We ran CCSD(T)//PBE0-D3(BJ) on the gas-phase reaction BiI3 + NH3 → BiI2(NH2) + HI (remark: not checked against measurements) and found that its ΔH_rxn at 298 K is 116.4 kJ/mol.
We ran transition-state theory on rev-vdW-DF2//r2SCAN+rVV10 on the reaction N-H* + MoCl5 → N-MoCl4* + HCl at a full inhibitor layer of (dimethylamino)trimethylsilane (bound by SiMe3(NMe2) + H* → SiC3H9* + C2H7N; 2.5 per nm²) on a-Si2N2O (NH2: 1.7 nm⁻², OH: 3.4 nm⁻², NH: 3.4 nm⁻²) (1.18 nm² supercell, gas pressure 10 Pa) (remark: not checked against measurements; its edge-sharing tetrahedra may be unusually reactive; one patch of a glass that a learned potential made; the slab has a lower form; with estimated vibrations) and found that its log10 of the net rate per site in s⁻¹ at 250 °C, ignoring competing reactions is -5.1, its log10 of the net rate per site in s⁻¹ at 400 °C, ignoring competing reactions is -4.7 and its log10 of the net rate per site in s⁻¹ at 550 °C, ignoring competing reactions is -4.4.
We ran HSE06-D3(BJ)//r2SCAN+rVV10 on the reaction Al(CO)2* + 3 F* → Al vacancy + AlF3(CO)2(g) at a top Al atom (originally bonded to 4 F and 2 O) on glassy AlOF (after surface restructuring, in a cell of 1.39 nm²) (remark: not checked against measurements; a state may be metastable; one site of one small amorphous model) and found that its etch product desorption energy is 3.15 eV.
We ran r2SCAN+rVV10 on an inhibitor layer of aniline (bound by aniline + F* → C6H6N* + HF) on F-terminated amorphous SiO2 (4.1 F nm⁻²) (1.45 nm² supercell, coverage of 0.7 molecules/nm²) (remark: one edge is a state of the slab's back; one patch of a glass that a learned potential made; the slab has a lower form; this layer may not form) and found that its highest occupied state of the slab referenced to the vacuum level is -5.73 eV and its lowest unoccupied level of the slab relative to vacuum is -2.24 eV.
When an N atom (bonded to 1 Al at 1.86 Å and 3 Ga at 1.92 to 1.96 Å; 1.1 Å into the GaN from the interface at the N face (000-1) of GaN) in a stack of Al2SiO5 on (0001) GaN is calculated with PBEsol ΔSCF on HSE06 geometries (remark: atoms' shifts narrowly missed their lab check; one small model of the interface), the N 1s chemical shift from the average binding energy in the bulk-like region of the GaN is -0.21 eV, the initial-state (IS) term of the N 1s core-level shift (CLS) with the mean line inside the GaN set to zero is -0.53 eV and the ΔBE(N 1s) from final-state screening (vs. GaN interior average) is 0.32 eV.
When a surface O atom (bonded to H and 2 Hf; 0.3 Å below the adsorbate-free surface's top heavy atom) beside the adsorbed product of the step O-H* + RuCp2 → O-Ru(C5H5)* + CpH on hydroxylated monoclinic HfO2 (-111) facet with 2.3 terminal OH and 2.3 μ-OH groups per nm² (adsorbed at an areal density of 0.76/nm²) is calculated with r2SCAN+rVV10 (remark: the product may have lower forms), the bond distance R(O–H) is 0.96 Å, the smallest bond length d(O–Hf) is 2.17 Å and the longest O–Hf bond length is 2.30 Å.
When Co_i in 2H-MoS2 is calculated with HSE06 hybrid DFT (remark: a lower state may be missing; a charge may not be stable; this method missed its lab check), the lowest thermodynamically stable charge state is -1 e.
We ran rev-vdW-DF2 on the reaction AlH2(iPr-amd)* → AlH(iPr-amd)* + H* on Al/Co-terminated CoAl(110) (iPr-amd: N,N'-diisopropylacetamidinate) (remark: this method missed its lab check) and found that its intrinsic activation energy of the surface step, from the adsorbed reactant is 0.04 eV and its transition-state level on the energy profile, with the gas-phase reactant as zero is -3.89 eV.